First-principles data

Task: estimate the r2SCAN meta-GGA result for a neutral S interstitial in defect chalcopyrite ZnGa2S4 (I-4) (35-atom cell).
Answer: maximum displacement of a host atom from its unrelaxed position 1.156 Å

Task: estimate the DFT (PBEsol) result for a neutral H interstitial in Fe2Se3O9 (P63/m) (28-atom cell) (remark: not the ground state).
Answer: maximum displacement of a host atom from its unrelaxed position 0.315 Å

Q: What does r2SCAN meta-GGA give for a neutral fluorine interstitial (F_i) in inverse perovskite barium lithium fluoride (periodic cell with 40 atoms)?
A: The maximum displacement of a host atom from its unrelaxed position is 0.557 Å.

Q: What does r2SCAN meta-GGA give for a neutral interstitial fluorine atom (F_i) in GeSi3O8 (C2, No. 5) (periodic cell with 24 atoms)?
A: The maximum displacement of a host atom from its unrelaxed position is 0.787 Å.

Task: estimate the r2SCAN meta-GGA result for a neutral interstitial hydrogen atom (H_i) in rock-salt tantalum(IV) carbide (periodic cell with 32 atoms).
Answer: maximum displacement of a host atom from its unrelaxed position 0.169 Å

Task: estimate the r2SCAN meta-GGA result for a neutral Ge vacancy (next to 2 Ge, 1 Si and 1 Sn) in Sn3Ge4Si3 (P1) (30-atom cell).
Answer: maximum displacement of a host atom from its unrelaxed position 2.089 Å

Task: estimate the DFT (PBE) result for a neutral silicon interstitial (Si_i) in Si2GeSn (R3m, No. 160) (periodic cell with 52 atoms).
Answer: maximum displacement of a host atom from its unrelaxed position 0.123 Å

Q: What does DFT (PBEsol) give for a neutral B interstitial in Be (P63/mmc) (72-atom cell)?
A: The maximum displacement of a host atom from its unrelaxed position is 0.440 Å.

Q: What does DFT (PBEsol) give for a neutral carbon interstitial (C_i) in TiNb4CN4 (C2/m, No. 12) (periodic cell with 30 atoms)?
A: The maximum displacement of a host atom from its unrelaxed position is 1.309 Å.

Q: What does DFT (PBEsol) give for a neutral interstitial hydrogen atom (H_i) in Sc2Ni2SnTe (R3m, No. 160) (periodic cell with 24 atoms)?
A: The maximum displacement of a host atom from its unrelaxed position is 0.089 Å.

Q: What does DFT (PBE) give for a neutral Fe interstitial in BiFe2AlO6 (R3) (40-atom cell)?
A: The maximum displacement of a host atom from its unrelaxed position is 0.395 Å.

Task: estimate the DFT (PBEsol) result for a neutral interstitial copper atom (Cu_i) in Ga2AlP3 (P3m1, No. 156) (periodic cell with 24 atoms).
Answer: maximum displacement of a host atom from its unrelaxed position 0.089 Å